Simulation summary

At the PBEsol level, a neutral vacant Al site (Va_Al) in Al2RhLi in #225 (32-atom supercell, elemental reference states) shows an energy of formation of 2.19 eV.
According to PBEsol, a neutral Sn vacancy in SnGeO4 in Pmn21 (24-atom cell, from the pure elements) has an energy of formation of 11.63 eV.
According to PBEsol, a neutral vacant Li site (Va_Li) in SnPtMgLi in #216 (32-atom supercell, elemental reference states) has an energy of formation of 0.50 eV.
According to r²SCAN, a neutral Sn-on-Si antisite (site 2 of 2) in SnGeSi2O8 in Cmm2 (24-atom cell, from the pure elements) (remark: doubtful: it includes the strain energy of another functional's geometry) has an energy of formation of 3.23 eV.
According to PET-OMat-S (machine-learned potential), a neutral vacant Li site (Va_Li) in Hg3Li in #194 (24-atom supercell, Hg-rich conditions) has an energy of formation of 0.15 eV.
At the MACE-MPA-0 (machine-learned potential) level, a neutral P-on-As antisite in Al4P3As in Amm2 (under -1.2% of biaxial strain in the (001) plane, 32-atom cell, from the pure elements) shows an energy of formation of -0.41 eV.
At the LDA level, a neutral vacant Sc site (Va_Sc) in C15 Ni2Sc (24-atom supercell, Ni-rich conditions) (remark: doubtful: it includes the strain energy of another functional's geometry) shows an energy of formation of 0.75 eV.
At the PBEsol level, a neutral vacant As site (Va_As) in ordered LiFeP0.5As0.5 in #99 (24-atom supercell, elemental reference states) (remark: doubtful) shows an energy of formation of 3.29 eV.
At the PET-OMat-S (machine-learned potential) level, a neutral Mo-on-Se antisite (Mo_Se) (site 5 of 7) in ordered W0.75Mo0.25Se1.75Te0.25 in #156 (36-atom supercell, elemental reference states) (remark: doubtful: it includes the strain energy of another functional's geometry) shows an energy of formation of 4.49 eV.
According to PET-OMAD-S (machine-learned potential), a neutral Si-on-C antisite (Si_C) (next to 3 Nb and 1 Si) in NbSiC2 in #160 (28-atom supercell, elemental reference states) has an energy of formation of 1.95 eV.
According to revPBE, a neutral vacant N site (Va_N) (site 5 of 8) in V3Ga3N8 in #6 (28-atom supercell, elemental reference states) (remark: doubtful: it includes the strain energy of another functional's geometry) has an energy of formation of 1.71 eV.
At the vdW-DF-C09 level, a neutral vacant Zn site (Va_Zn) (site 3 of 3) in ordered Mg0.2Hg0.2Zn0.6S in #8 (30-atom supercell, elemental reference states) (remark: doubtful: it includes the strain energy of another functional's geometry) shows an energy of formation of 3.98 eV.
At the PBEsol level, the neutral Cu interstitial (Cu_i) in PbSi3C4 in #25 (32-atom supercell, elemental reference states) shows an energy of formation of 4.21 eV.
At the LDA level, neutral interstitial Ti (Ti_i) in TiTaSe4 in #187 (24-atom supercell, elemental reference states) (remark: doubtful: it includes the strain energy of another functional's geometry) shows an energy of formation of -2.92 eV.
According to r²SCAN, a neutral O vacancy (site 1 of 3) in ZrSn3O8 in Immm (24-atom cell, from the pure elements) has an energy of formation of 4.90 eV.
According to optB88-vdW, a neutral vacant Pb site (Va_Pb) in ordered PbS0.5Se0.5 in #166 (28-atom supercell, elemental reference states) (remark: doubtful) has an energy of formation of 2.81 eV.